DFT-PBEsol predicts that Ga$_2$AlSb$_3$ in P3m1, trigonal has a density of 5.124 g/cm³, a mean distance to the nearest neighbour of 2.649 Å, a lattice constant a of 4.318 Å, a lattice constant c of 21.35 Å and a mean distance from the Sb site to its 4 nearest neighbours of 2.652 Å. SevenNet-l3i5 (machine-learned potential) gives SrCd$_2$Sb$_2$ in P$\bar{3}$m1, trigonal (remark: without LO-TO splitting) a top optical phonon of 114 cm-1. PBE+D3(BJ) gives Janus SnSSe in P3m1 a lowest optical phonon at the zone centre (negative if imaginary) of 142.5 cm⁻¹. DFT-PBEsol gives CoNi$_3$Ge$_2$Si$_2$ in Pm, monoclinic (ε$_{biax}$ = +4.5% in the (001) plane) a longest distance from Co to its first shell of neighbours of 2.998 Å and a strain normal to the (001) plane of -4.629 %.